crystal	symmetry	system	method	remark	result
bare Ta(110)	-	ordered monolayer of the carboxylic acid C12H24O2 (R-COOH → RCOO* + ½ H2, R = undecyl), 5.21 molecules per nm², 2 per cell	rev-vdW-DF2	this kind of calculation missed its lab check; such changes were mostly too negative; a carboxylate has bent over, and binds through its carbon too	change in work function after coating (Δφ) -1.29 eV
S substituting for Ni at the coincidence interface of Si-terminated NiSi2(111) with Ta-terminated WC-type TaN(0001)	-	one solute atom per 0.88 nm², matched at 7:12 surface cells, rotated by 10.9°, TaN strained by -1% and -1%	r²SCAN	this method missed its lab check; an idealized interface, with no sites tried inside the TaN; the host has moments that may be an artifact; the conductor would break within itself first	Rice-Wang change in work of separation per solute atom, solute on the NiSi2 fracture surface (negative if embrittling) -1.29 eV; ΔW_sep (solute on the NiSi2 fracture surface) -0.24 J/m^2
monoclinic HfO2	P2_1/c, monoclinic	Lu at the Hf position neighboring W at the Hf position (Lu_Hf–W_Hf), charge -1, spin 1, about C1 symmetry, nucleus: Hf with 7 O at 2.04 to 2.24 Å, 3.41 Å from the atom with the most spin	HSE06	hardly checked against measurements for such a metal; the isotropic part lacks core polarization	¹⁷⁷Hf isotropic hyperfine parameter a_iso 8.34 MHz; ¹⁷⁷Hf anisotropic hyperfine parameter b (A∥ = a + 2b) 0.26 MHz
product complex (PC) for the ligand exchange NbH3F2(g) + AlH3(g) → NbH4F(g) + AlH2F(g)	-	multiplicity = 1	ωB97X-D3(BJ)	-	niobium–fluorine distance for the bond that the reaction cleaves 3.90 Å; Mayer bond order (MBO) of the Nb–F bond cleaved during the reaction 0.00; aluminum–hydrogen distance for the bond that the reaction cleaves 3.50 Å; Mayer bond order (MBO) of the Al–H bond cleaved during the reaction 0.00; r(Nb–H) for the bond made in the reaction 1.73 Å; Mayer bond order (MBO) of the Nb–H bond created during the reaction 0.96
the aqueous cleavage of the Hf-O bond of Hf(OSiH3)2(OH)-OSiH3 (a cluster model of a silicate of Hf) by H2O2 (keeping its O-O bond)	-	3 further explicit waters, etchant at 1 mol/L, a path on which the metal first binds the new group	ωB97M-V/SMD//B3LYP-D4	this method missed its lab check; the metal has fewer neighbors than in many solids, so may react far more easily than its film; the metal may hold too few waters; ωB97M-V's barriers on metals are below measured ones; forms with a further bridge, which can be much lower, were left out	gas-phase electronic energy component of the Gibbs free energy of activation at 25 °C 73.8 kJ mol⁻¹; continuum solvation contribution to the Gibbs energy of activation at 25 °C -9.1 kJ mol⁻¹; ΔZPVE term in ΔG‡ (25 °C) -6.9 kJ mol⁻¹; thermal correction to ΔH‡ at 25 °C (ZPE not included) -0.2 kJ mol⁻¹; -TΔS term in the Gibbs free energy barrier at 25 °C -1.4 kJ mol⁻¹
α-cristobalite SiO2(101) with 4.9 single silanols per nm²	-	gain peak (mostly the O-H stretch of hydrogen-bonded OH bonded to Si) in the infrared difference spectrum (after less before, reacting groups only, field normal to the surface, 20 cm-1 line width) of the step O-SiMe3* + HfCl4 → O-HfCl3* + SiMe3Cl (earlier: SiMe3(NMe2) binds at O-H and loses NMe2 as HNMe2), 1.6 nm² cell	r2SCAN+rVV10	such values missed their lab check in r2SCAN+rVV10; the product may have lower forms	harmonic vibrational frequency 3635 cm-1
rutile GeO2	P42/mnm	Ag on Ge's site, charge -1, spin 1, about D2h symmetry, nucleus: Ge with 6 O at 1.84 to 1.92 Å, 3.44 Å from the atom with the most spin, mean of 4 alike	DD-PBE0 on HSE06 geometries	-	nuclear quadrupole coupling constant CQ of ⁷³Ge 11.2 MHz; Voronoi spin population of the atom 0.001 electrons
single Nb adatom at a type-A step edge (square microfacet) of Pt(111)	-	-	transition-state theory on PBEsol	the same calculation in r2SCAN+rVV10 missed its lab check on barriers; the adatom is metastable, as it's lower once it enters or rearranges the surface	adatom jump rate per path on the terrace at 25 °C 5.6e+09 s⁻¹; adatom jump rate per path on the terrace at 100 °C 2.1e+10 s⁻¹; adatom jump rate per path on the terrace at 250 °C 9.4e+10 s⁻¹
Rh(cyclo[CCH2CH2CHCHCH2CH2CH])* ⟶ Rh* + cyclo[CCH2CH2CHCHCH2CH2CH]* over rhodium(211) with a preadsorbed O density of 15.0 nm⁻²	-	1.07 nm² of surface per periodic cell	RPBE//rev-vdW-DF2	this method puts whole depositions too far uphill; the surface itself rearranges; the layer rearranges into a higher form than its reference, and a lower one may exist; the search may have missed a lower arrangement of the layer	reaction energy with each species adsorbed separately 0.42 eV
cubic Y2O3	Ia-3, cubic	Zr at the Y position neighboring a vacant O site (Zr_Y–Va_O), Y site (6 × O, 2.25–2.33 Å), q = +1	r²SCAN	-	2-atom average of the O net atomic charge (Bader) at 2.2 Å from the defect center -1.46 e; Bader charge of one O atom 2.5 Å from the defect center -1.45 e; Bader charge of one O atom 2.7 Å from the defect center -1.44 e; 2-atom average of the Y net atomic charge (Bader) at 2.8 Å from the defect center 2.09 e; Bader charge of one O atom 3.1 Å from the defect center -1.43 e; Bader charge of one Y atom 3.1 Å from the defect center 2.05 e
metathesis reaction ReCl5 + BH3 → ReHCl4 + BH2Cl in the gas phase	-	-	PW6B95-D3(BJ)//ωB97X-D3(BJ) (ωB97X-V for some structures)	not checked against measurements; strong spin-orbit coupling is left out	ΔHTS (T = 298 K, triplet, step 2/2, rel. to separated reactants) -39.5 kJ mol⁻¹
single Ir atom adsorbed on Al(111) at a biaxial strain of −1.5%	-	-	transition-state theory on r2SCAN+rVV10	not checked against measurements; the prefactor is assumed, and may be tenfold off	hop frequency per pathway in the easiest direction at 25 °C 2.6e+09 s⁻¹; hop frequency per pathway in the easiest direction at 100 °C 1.5e+10 s⁻¹; hop frequency per pathway in the easiest direction at 250 °C 1.3e+11 s⁻¹; hop frequency per pathway in the easiest direction at 400 °C 4.5e+11 s⁻¹
rhombohedral Bi2Se3	-	Au at the Bi position (Au_Bi)	r2SCAN+rVV10 with HSE06 band edges	spin-orbit coupling matters here, and is left out; less sure for a partly filled d or f shell; this method missed its lab check	(0/2-) level relative to the valence band maximum 0.26 eV; (0/2-) level's depth below the conduction band minimum 0.55 eV
surface reaction Al(N(CH3)2)(C5H4C2H5)(ad) → Al(N(CH3)2)(ad) + C5H4C2H5(ad) on Al/Ir-terminated IrAl (110)	-	-	harmonic transition-state theory on rev-vdW-DF2	this method missed its lab check on barriers; an adsorbate's ring lies on the surface, and has nearly left its metal	log10 k_fwd (s⁻¹) at 200 °C 9.1; log10 k_fwd (s⁻¹) at 300 °C 9.9; log10 k_fwd (s⁻¹) at 400 °C 10.4
Sb2Te3	-	recoiling Te atom, tetradymite structure, bonded to 6 Sb, 140-atom cell at 0 K, at r2SCAN+rVV10's lattice, kicked about 3° off [0001], 48° from pointing at a bonded neighbour, on a line that passes 2.4 Å from the Sb atom 2.1 Å ahead, one trajectory after a recoil of 10.9 eV	PBEsol on r2SCAN geometries	not checked against measurements	total formation energy of the relaxed residual defects 3.28 eV
metathesis reaction BHBr2 + SiH4 → BH2Br + SiH3Br in the gas phase	-	-	PW6B95-D3(BJ)//ωB97X-D3(BJ)	not checked against measurements	activation enthalpy at 298 K relative to the separated reactants on the singlet surface 58.2 kJ mol⁻¹
dimer-reconstructed Si(100)-(2×1) surface with each dimer atom capped by one Cl	-	etch step Cl(g) → Cl (on its neighbour Si), with the surface's C-Si (the named bond) parted (the first reaction of Cl• near the C-Si dimer bond of (*Si)2(*SiCl)CCl; C in place of the reacting Si atom), simulation cell with a 1.18 nm² cross-section parallel to the surface	rev-vdW-DF2//r2SCAN+rVV10	r2SCAN+rVV10 missed its lab check on barriers; another bond may react more easily; its electronic state is in doubt; semilocal DFT tends to lower or remove radicals' barriers; the etchant has already bound at the start; the saddle may be that of another motion	forward barrier measured from an intermediate 0.58 eV
amorphous mixed oxide of indium, gallium and zinc in the atomic proportions 1:3:2	-	Ga atom (bonded to 4 O; 3.20 Å from the defect) (the lower in shift of 2 such) at an O vacancy holding one H (charge +1; as H on metal; the missing O was bonded to 3 Ga; nearest metals Ga at 1.8 Å, Ga at 1.8 Å, Ga at 3.3 Å, Ga at 3.4 Å and Ga at 3.4 Å)	r²SCAN	not checked against measurements; a learned potential made the glass; without the cell's charged background, about 0.2 eV higher per unit of positive charge; with the core hole its sign may differ	initial-state ΔBE(Ga 1s) vs. the Ga mean in the defect-free film -0.05 eV; defect-induced initial-state shift in the Ga 1s binding energy of the same atom -0.03 eV
(2×2)-O/Ru(0001) (0.25 ML, hcp hollow)	-	Ga atom (bonded to 3 Cl, and to O of the surface) of intact adsorbed GaCl3, adsorbed at a surface density of 0.99 × 10¹⁴ per cm²	r2SCAN on r2SCAN+rVV10 geometries	at best metastable, as a reacted form is lower	Bader atomic charge q(Ga) in the electronic ground state 1.66 e; final-state Bader charge of Ga, including the core-hole charge 1.86 e; ΔN_Bader of the adsorbate (core-hole state minus ground state, overestimates charge transfer) 0.60
AlN(10-10), with one NH2 on each top Al and one H on each top N	-	reaction N-AlMeCl* + NH2 → N-AlMe(NH2)* + Cl (ligand's substitution by a radical; following N-H* + AlMe2Cl → N-AlMeCl* + CH4; the grafted Al is bonded to one N and one NH2 of the surface), 0.93 nm² cell	r2SCAN+rVV10	-	highest occupied orbital energy E_HOMO of the unreacted slab (vacuum level at zero) -5.77 eV; lowest unoccupied eigenvalue of the slab prior to the step (E_vac = 0) -1.59 eV; Δμz per cell at the TS relative to the surface before reaction (z along the outward normal) 0.25 e Å
monoclinic ZrO2	-	Au at the Zr position (Au_Zr), charge 0, spin 1/2, about C1 symmetry, nucleus: O with 3 Zr at 2.08 to 2.18 Å and 1 O at 2.38 Å, 2.38 Å from the atom with the most spin	HSE06	this charge is never the stable one	local p-channel spin population (PAW-sphere projection) 0.148 electrons
clean MgO(100) slab	-	band of the C-H stretch of CH3 bonded to N (the 2nd highest in wavenumber of 3 such; 2 modes per cell) at the reacting site after the step SiMe3(NMe2) → SiMe3* + NMe2*, cell covering 1.4 square nanometres	HSE06-D3(BJ)	the product may have lower forms	mean length of the bonds involved in the stretch 1.108 Å
amorphous In-Ga oxide (In:Ga = 3:1)	-	In atom (bonded to 6 O; 2.77 Å from the defect) at interstitial H (charge -1; as a hydroxyl; nearest metals Ga at 2.3 Å, In at 2.6 Å, In at 2.8 Å, Ga at 3.0 Å and In at 3.3 Å)	r²SCAN	not checked against measurements; a learned potential made the glass; the structure isn't a minimum in HSE06; it may ionize in a larger cell; metals trap two of the electrons, and in HSE06 such forms are almost never as stable as charge +1; includes a lasting rearrangement of the glass; without the cell's charged background, about 0.2 eV higher per unit of positive charge; with the core hole its sign may differ	initial-state ΔBE(In 1s) vs. the In mean in the defect-free film -0.14 eV; defect-induced initial-state shift in the In 1s binding energy of the same atom 0.09 eV
substrate-free ultrathin film of anatase-type TiO2 (parent space group I41/amd, (101) orientation, 6 cation layers)	-	unpassivated slab, 2×1 in-plane supercell, 1 Zn in place of Ti and 1 missing O per 39 Å², dopants in the second cation plane	r2SCAN+rVV10	not checked against measurements	mean change on doping in the bond vectors of cation layer 1, counted from the face near the dopants 0.28 Å; mean change on doping in the bond vectors of cation layer 2, counted from the face near the dopants 0.35 Å; mean change on doping in the bond vectors of cation layer 3, counted from the face near the dopants 0.09 Å; mean change on doping in the bond vectors of cation layer 4, counted from the face near the dopants 0.04 Å; mean change on doping in the bond vectors of cation layer 5, counted from the face near the dopants 0.02 Å; mean change on doping in the bond vectors of cation layer 6, counted from the face near the dopants 0.01 Å
HfZrO4	Pc, monoclinic	Al at the Zr position neighboring H at an interstitial site (Al_Zr–H_i), total magnetic moment 1 μB for q = -1 and 0 μB for q = -2, metastable configuration at q = -2	DD-r2SCAN	one charge is never the lowest (negative U); the host also self-traps holes; such values missed their lab check	vertical photoluminescence energy for hole capture at charge -2 4.99 eV
Au_1 on Nb(100)	-	-	r2SCAN+rVV10	-	dTS(ad–Nb), shortest, lowest-barrier hop 2.68 Å; height above the topmost atom of the clean surface at the saddle point of the lowest-barrier hop 2.26 Å; net atomic charge from Bader analysis at the saddle of the easiest hop -0.75 e; size of the adatom's Hirshfeld spin moment at the activated state of the easiest hop 0.00 Bohr magnetons
interstitial H in amorphous In2O3 (in cells of 150 atoms)	-	mean over sites	DD-PBE0	a learned potential made the glass; not checked against measurements	lowest one-hop O–O proton transfer barrier, q = +1 0.78 eV
GaAs (F-43m) with a substitutional tin concentration of 1.4×10²¹ cm⁻³ (6.25% of the arsenic sublattice)	-	periodic neutral impurities, r2SCAN lattice of the undoped host, spin-orbit coupling neglected	TASK on r2SCAN geometries	the same calculation in HSE06 missed its lab check	calculated Δ(EC − EV) of the pristine host with the same density p of jellium-compensated holes 0.013 eV; optical gap widening in a charged cell of the undoped host with as many holes and a uniform negative background 0.648 eV; optical effective mass of the undoped host with the same number of holes in a jellium background 0.429 mₑ; unscreened free-carrier plasma energy of the dopant-free host under p-type jellium doping to the same carrier concentration 2.10 eV
gas-phase ion-pair formation e⁻ + Cu(nacnac)(PF3) → Cu(PF3)⁻ + nacnac⁺ (rearranged) + e⁻	-	nacnac: N,N'-dimethyl-2,4-pentanediiminato	PBE0-D3(BJ)//ωB97X-D3(BJ)	not checked against measurements	reaction threshold energy from thermochemistry at 0 K 7.35 eV
vacant O site near the boundary between HfO2 and GaN(0001)	-	2.1 Å inside the a-HfO2 layer, measured from interface 2 with the N-face (000-1) of GaN, site bonded to 3 Hf atoms, with the Fermi level at the GaN VBM and the O2 molecule as the chemical-potential reference	HSE06	one site in one model; not checked against measurements	defect formation energy E_f for q = +1 3.61 eV; defect formation energy E_f for q = 0 6.49 eV
amorphous mixed oxide of indium, gallium and zinc in the atomic proportions 1:4:1	-	Ga atom (bonded to 5 O; 2.85 Å from the defect) at interstitial H (charge -1; as H on metal; nearest metals Ga at 1.6 Å, Zn at 1.8 Å, Ga at 2.8 Å, Ga at 2.9 Å and In at 3.1 Å)	r²SCAN	not checked against measurements; a learned potential made the glass; usually not the lowest form at this charge; includes a lasting rearrangement of the glass; without the cell's charged background, about 0.2 eV higher per unit of positive charge; with the core hole its sign may differ	initial-state ΔBE(Ga 1s) vs. the Ga mean in the defect-free film -0.23 eV; defect-induced initial-state shift in the Ga 1s binding energy of the same atom 0.08 eV
thermal ALD of Ti5Si3 on Si/Ti-terminated Ti5Si3(0001) from Ti(N(CH3)2)4, then SiHCl3, then H2	-	doses: 10 Pa for 2 s then 100 Pa for 10 s then 100 Pa for 10 s, with 5 s purges	a mean-field microkinetic model on optB88-vdW//rev-vdW-DF2 (worse than guessing on published processes)	this model missed its lab check; the model has no sink for the precursor's carbon, so any that stays limits growth; some by-products' volatility is assumed; etching, with solid TiCl3 favoured; that may be false, as this functional puts deposition too far uphill	net Si atom uptake per ALD cycle at 200 °C -0.12 atoms/nm²; net Ti atom uptake per ALD cycle at 200 °C -0.20 atoms/nm²